DFT results

| Formula | Symmetry | Functional | Magnetic moment per atom [μB/atom] |
|---|---|---|---|
| In3Zr5C | P63/mcm | DFT (r2SCAN) | 0.00 |